Computed values

interstitial O atom beneath the NiAl(100) surface with Al termination, the most weakly bound atom of an adsorbed layer of 4.5 O atoms/nm² (3 per cell), with the others left on the surface, most stable site up to 2.15 Å deep by BEEF-vdW on rescaled rev-vdW-DF2 geometries (remark: the same calculation in rev-vdW-DF2 missed its lab check on pure metals; the layer reconstructs the surface, and other reconstructions may be lower; a host atom moved far off its site) → energy relative to the adsorbed state O* 2.16 eV
interstitial O in the Pt(111) subsurface, the most weakly bound atom of an adsorbed layer of 14.8 O atoms/nm² (7 per cell), with the others left on the surface, most stable site up to 2.15 Å deep by BEEF-vdW on rescaled rev-vdW-DF2 geometries (remark: the same calculation in rev-vdW-DF2 missed its lab check on pure metals; a host atom moved far off its site; metastable, as a structure with a displaced host atom lies lower; reference state: metastable, as a structure with a displaced host atom lies over 1 eV lower) → energy relative to the adsorbed state O* -0.98 eV
interstitial O in the Cu(111) subsurface, the most weakly bound atom of an adsorbed layer of 9.9 O atoms/nm² (5 per cell), with the others left on the surface, most stable site 2.15 to 4.3 Å deep by r²SCAN+rVV10 on rescaled rev-vdW-DF2 geometries (remark: the same calculation in rev-vdW-DF2 missed its lab check on pure metals; the layer reconstructs the surface, and other reconstructions may be lower; a whole plane shifted sideways, so it may depend on the slab's size; metastable, as a structure with a displaced host atom lies lower; reference state: metastable, as a structure with a displaced host atom lies over 1 eV lower) → energy relative to the adsorbed state O* -0.58 eV
interstitial O atom beneath the IrSi(011) surface with Si termination, axes b < a < c, the most weakly bound atom of an adsorbed layer of 10.2 O atoms/nm² (8 per cell), with the others left on the surface, most stable site 2.15 to 4.3 Å deep by RPBE on rescaled rev-vdW-DF2 geometries (remark: the same calculation in rev-vdW-DF2 missed its lab check on pure metals; the layer reconstructs the surface, and other reconstructions may be lower) → energy relative to the adsorbed state O* 3.11 eV
interstitial O in the Ru(10$\bar{1}$0) subsurface, the most weakly bound atom of an adsorbed layer of 10.1 O atoms/nm² (7 per cell), with the others left on the surface, most stable site up to 2.15 Å deep by BEEF-vdW on rescaled rev-vdW-DF2 geometries (remark: the same calculation in rev-vdW-DF2 missed its lab check on pure metals) → energy relative to the adsorbed state O* 2.39 eV